Simulation summary

PBEsol, with the gap widened to HSE06's predicts that chalcopyrite CdSnP₂ (carriers: electrons) has an electronic permittivity with the gap widened to HSE06's of 10.1 and a static permittivity with the gap widened to HSE06's of 12.9.